Calculated properties

Task: estimate the harmonic transition-state theory on RPBE//rev-vdW-DF2 result for N2H4(ads) → NH2NH(ads) + H(ads) on MeCp-covered Rh(211) (1.7 MeCp/nm²) (1.78 nm² cell) (remark: the layer has a lower arrangement that the search missed).
Answer: log10 of the forward rate constant in s⁻¹ at 200 °C 6.7, log10 of the forward rate constant in s⁻¹ at 300 °C 7.8, log10 of the forward rate constant in s⁻¹ at 400 °C 8.7 and log10 of the reverse rate constant in s⁻¹ at 300 °C, per site at unit coverages 2.4

Task: estimate the harmonic transition-state theory on optB88-vdW//rev-vdW-DF2 result for the reaction CHCHCCCH* → C2H2* + CHCC* on Co/Si-terminated CoSi2(110) (remark: the same calculation in rev-vdW-DF2 missed its lab check on barriers; the surface itself rearranges).
Answer: log10 of the forward rate constant in s⁻¹ at 200 °C -3.6, log10 of the forward rate constant in s⁻¹ at 300 °C -0.6 and log10 of the forward rate constant in s⁻¹ at 400 °C 1.5

Task: estimate the harmonic transition-state theory on optB88-vdW//rev-vdW-DF2 result for the reaction SiH3N(CH3)2* → N(CH3)2* + SiH3* on Si-terminated PtSi(011) (axes b < a < c) precovered with 3.8 PF3 per nm² (1.58 nm² cell) (remark: the same calculation in rev-vdW-DF2 missed its lab check on clean surfaces' barriers; the layer rearranges into a lower form than its reference; the barrier may be far too high, as the path may not begin at the reactant's lowest pose; counts from the reactant's rearranged layer; the top may be too high, as its layer is in a higher form than the reactant's; may be too fast, as any rise to the separated fragments isn't counted).
Answer: log10 of the forward rate constant in s⁻¹ at 200 °C 0.5, log10 of the forward rate constant in s⁻¹ at 300 °C 2.6 and log10 of the forward rate constant in s⁻¹ at 400 °C 4.1

Q: What does harmonic transition-state theory on r²SCAN+rVV10//rev-vdW-DF2 give for Al(CH3O)I(ads) → Al(CH3O)(ads) + I(ads) on Al-terminated D023-ZrAl3(110) (remark: the same calculation in rev-vdW-DF2 missed its lab check on barriers)?
A: The log10 of the forward rate constant in s⁻¹ at 200 °C is 6.6, the log10 of the forward rate constant in s⁻¹ at 300 °C is 7.7, the log10 of the forward rate constant in s⁻¹ at 400 °C is 8.4 and the log10 of the reverse rate constant in s⁻¹ at 300 °C, per site at unit coverages is 10.7.

Task: estimate the harmonic transition-state theory on r²SCAN+rVV10//rev-vdW-DF2 result for the dissociation of adsorbed Ir(CH2CHCH2)(CO)3 into adsorbed Ir(CH2CCH2)(CO)3 and H on O-precovered Ir(111) (7.4 O atoms per nm²) (1.61 nm² cell) (remark: the same calculation in rev-vdW-DF2 missed its lab check on clean surfaces' barriers; a ligand is bound by another atom than usual; an adsorbed state may be short-lived; the barrier may be far too high, as the path may not begin at the reactant's lowest pose; may be too fast, as any rise to the separated fragments isn't counted).
Answer: log10 of the forward rate constant in s⁻¹ at 200 °C 6.9, log10 of the forward rate constant in s⁻¹ at 300 °C 8.0 and log10 of the forward rate constant in s⁻¹ at 400 °C 8.9

Q: What does harmonic transition-state theory on optB88-vdW//rev-vdW-DF2 give for the reaction CH2CCHC* → CHCCHC* + H* on Al/Ru-terminated RuAl(110) (remark: the same calculation in rev-vdW-DF2 missed its lab check on barriers)?
A: The log10 of the forward rate constant in s⁻¹ at 200 °C is 9.4, the log10 of the forward rate constant in s⁻¹ at 300 °C is 10.0, the log10 of the forward rate constant in s⁻¹ at 400 °C is 10.4 and the log10 of the reverse rate constant in s⁻¹ at 300 °C, per site at unit coverages is 6.8.

Task: estimate the harmonic transition-state theory on RPBE//rev-vdW-DF2 result for dissociation of adsorbed Si2H6 into 2 SiH3* on the Si-terminated (111) surface of C54-TiSi2 precovered with 1.7 C6H6 nm⁻² (1.82 nm² cell) (remark: an adsorbed state may be short-lived; it may split as it lands; the saddle is mainly another motion than the bond's breaking; further bonds break past the saddle; the reactant is unbound in this method, so this means little).
Answer: log10 of the forward rate constant in s⁻¹ at 200 °C 8.1, log10 of the forward rate constant in s⁻¹ at 300 °C 8.8 and log10 of the forward rate constant in s⁻¹ at 400 °C 9.2

Q: What does harmonic transition-state theory on optB88-vdW//rev-vdW-DF2 give for CH3CCH2(ads) → CH3CCH(ads) + H(ads) on Al-terminated NiAl(100) (remark: the same calculation in rev-vdW-DF2 missed its lab check on barriers)?
A: The log10 of the forward rate constant in s⁻¹ at 200 °C is 8.8, the log10 of the forward rate constant in s⁻¹ at 300 °C is 9.5, the log10 of the forward rate constant in s⁻¹ at 400 °C is 10.0 and the log10 of the reverse rate constant in s⁻¹ at 300 °C, per site at unit coverages is 4.9.

Q: What does harmonic transition-state theory on r²SCAN+rVV10//rev-vdW-DF2 give for the surface reaction CH3OH* → CH3O* + H* over Ru(0001) at a chd coverage of 1.9 per nm² (1.59 nm² cell, chd: 1,3-cyclohexadiene) (remark: the same calculation in rev-vdW-DF2 missed its lab check on clean surfaces' barriers)?
A: The log10 of the forward rate constant in s⁻¹ at 200 °C is 8.3, the log10 of the forward rate constant in s⁻¹ at 300 °C is 9.1, the log10 of the forward rate constant in s⁻¹ at 400 °C is 9.7 and the log10 of the reverse rate constant in s⁻¹ at 300 °C, per site at unit coverages is 1.9.

Task: estimate the harmonic transition-state theory on r²SCAN+rVV10//rev-vdW-DF2 result for Al(CH3)I2* dissociation to Al(CH3)I* + I* at the (110) surface of molybdenum (remark: the same calculation in rev-vdW-DF2 missed its lab check on barriers; a bond is so stretched that an adsorbate may be little more than its pieces; a pose with a barely broken bond is lower).
Answer: log10 of the forward rate constant in s⁻¹ at 200 °C 10.2, log10 of the forward rate constant in s⁻¹ at 300 °C 10.6 and log10 of the forward rate constant in s⁻¹ at 400 °C 10.8

Task: estimate the harmonic transition-state theory on r²SCAN+rVV10//rev-vdW-DF2 result for H2* → 2 H* on Al/Ir-terminated IrAl(110) with 8.8 Cl atoms per nm² preadsorbed (1.02 nm² cell) (remark: the same calculation in rev-vdW-DF2 missed its lab check on clean surfaces' barriers; the barrier may be too low, as DFT didn't follow the whole path).
Answer: log10 of the forward rate constant in s⁻¹ at 200 °C -5.4, log10 of the forward rate constant in s⁻¹ at 300 °C -2.8, log10 of the forward rate constant in s⁻¹ at 400 °C -1.1 and log10 γ (reaction probability per gas-phase collision with the surface, no blocking by the layer, 300 °C) -14.5

Task: estimate the harmonic transition-state theory on rev-vdW-DF2 result for the surface reaction Pt(CH3)(CO)2_ads → Pt(CO)2_ads + CH3_ads over Pt(111) (remark: this method missed its lab check on barriers; a ligand is bound by another atom than usual; the barrier may be too low, as DFT didn't follow the whole path; an earlier saddle may be higher).
Answer: log10 of the forward rate constant in s⁻¹ at 200 °C 8.0, log10 of the forward rate constant in s⁻¹ at 300 °C 8.9 and log10 of the forward rate constant in s⁻¹ at 400 °C 9.6